Calculated properties

DFT-PBEsol run on CaHgI2 in R-3m finished: formation energy = -1.3 eV/atom
DFT (LDA) run on beryllium silver vanadium oxide (BeAgVO₄) in I4̄ (remark: doubtful) finished: mh* (harmonic average over directions) = 2.238 m_0
N12 run on Hf-Mn-Cu-Zn compound HfMn₃CuZn in R3m finished: density of states within about 0.2 eV of the Fermi energy = 0.938 states/eV per atom
DFT-HSE06 run on Ta3Nb5Pt2 in Amm2, +2.4% shear strain between [010] and [100] finished: calculated band gap = 0.0 eV